First-principles data

breaking of the Si-Si bond by HF in aqueous solution (SiGe modeled as the cluster Si(OH)$_{3}$-Si(GeH$_{3}$)$_{3}$), extra explicit waters: 3, etchant: 1 M, mechanism: associative
functional: PBE0-D3(BJ)/SMD//B3LYP-D4
remark: this method missed its lab check
Gibbs free energy barrier at 25 °C (largest rise from the reactants or any preceding minimum): 57.9 kJ mol⁻¹
log10(k$_{Eyring}$/s⁻¹) per bond at 25 °C with 1 mol/L etchant: 2.6

amorphous In-Ga-Zn-O (In:Ga:Zn = 2:1:3), Zn atom (neighbours O at 1.92, 1.93, 2.05 and 2.12 Å; nearest metal Ga at 2.78 Å; 3.74 Å from the defect) at an O vacancy (charge +2; the missing O was bonded to 2 Ga and 2 Zn; nearest metals Ga at 1.9 Å, Zn at 2.4 Å, Ga at 2.4 Å, Zn at 2.5 Å and Zn at 3.6 Å)
functional: r2SCAN
remark: such values missed their lab check; a learned potential made the glass; includes a lasting rearrangement of the glass
C_Q (e²qQ/h) of ⁶⁷Zn: 26.6 MHz
EFG tensor asymmetry: 0.42

monoclinic ZrO2 (P21/c), Al on Zr's site next to Cl on O's site, in its lowest form at each charge
functional: HSE06
remark: the supercell may bias an open shell's anisotropy; unreliable, as a carrier is only weakly bound; not checked against measurements
hydrostatic strain-induced shift in formation energy for charge state q = -1 at ΔV/V = -1.5%, with E$_{F}$ at the valence band maximum: 122 meV
hydrostatic strain-induced shift in formation energy for charge state q = -1 at ΔV/V = +1.5%, with E$_{F}$ at the valence band maximum: -117 meV
formation energy at -2% (001) biaxial strain relative to the unstrained crystal, charge state -1, Fermi level at the valence band maximum: 3 meV
formation energy at +2% (001) biaxial strain relative to the unstrained crystal, charge state -1, Fermi level at the valence band maximum: -86 meV
ΔE$_{f}$ (q = -1, E$_{F}$ = E$_{VBM}$) at -1% strain under uniaxial stress along [100]: 62 meV
ΔE$_{f}$ (q = -1, E$_{F}$ = E$_{VBM}$) at +1% strain under uniaxial stress along [100]: -58 meV

Y at the Σ17 (530)/[001] STGB of body-centered cubic Mo, on the most open Mo site of the GB, 1 solute/0.87 nm²
functional: r2SCAN
remark: this method missed its lab check
solute segregation energy, referenced to a substitutional site in bulk Mo (negative values favour segregation): -1.41 eV

Al(CH$_{3}$)$_{3}$* → Al(CH$_{3}$)$_{2}$* + CH$_{3}$* step on a mixed Al/Co-terminated CoAl(110) slab carrying 6.6 co-adsorbed CH$_{3}$ per nm² beforehand, surface cell area 0.91 nm²
functional: harmonic transition-state theory on RPBE//rev-vdW-DF2
remark: the layer rearranges into a higher form than its reference, and a lower one may exist; an adsorbed state may be short-lived; only an estimate, as no saddle converged; DFT didn't follow the whole path
log10 of the backward rate constant in site⁻¹ s⁻¹ at 300 °C and unit coverages: -5.3

θ-alumina, pair made of a substitutional N impurity at the O site and a vacant Al site (N$_\text{O}$–Vac$_\text{Al}$), charge +3, spin 1/2, on the Al site with 4 O at a mean 1.77 Å and the O site with 3 Al at a mean 1.83 Å, about Cs symmetry, nucleus: O with 1 N at 1.32 Å and 1 Al at 1.89 Å, 1.32 Å from the atom with the most spin, mean of 2 alike
functional: HSE06
¹⁷O hyperfine coupling (A$_{xx}$ + A$_{yy}$ + A$_{zz}$)/3: -24.9 MHz
anisotropic ¹⁷O hyperfine coupling constant b (A∥ = a + 2b): -32.0 MHz
¹⁷O NQCC: -14.8 MHz
asymmetry parameter of the electric-field-gradient (EFG) tensor: 0.32
Voronoi spin population of the atom: 0.161 electrons
local s-channel spin population (PAW-sphere projection): 0.004 electrons

MgO (Fm-3m), Hf on Mg's site, net spin 1 μB at charge +1 and 2 μB at charge 0
functional: HSE06
remark: from an extrapolated curve; such barriers missed their lab check, and real ones can be far lower
classical electron capture barrier at charge +1 from the configuration coordinate diagram: 0.23 eV
activation barrier for capture of an electron at charge +1, Marcus model: 0.23 eV

Ru(PF$_{3}$)$_{5}$(a) → Ru(PF$_{3}$)$_{4}$(a) + PF$_{3}$(a) on oxygen-precovered ruthenium (0001) at 5.0 O nm⁻², surface cell area 1.59 nm²
functional: r2SCAN+rVV10//rev-vdW-DF2
remark: the same calculation in rev-vdW-DF2 missed its lab check on clean surfaces' barriers; the barrier may be too high, as the path starts above the reactants' lowest state; the clean surface's value is doubtful; further bonds break past the saddle
difference in gas-referenced transition-state energy between the covered and clean surfaces (covered − clean): 1.10 eV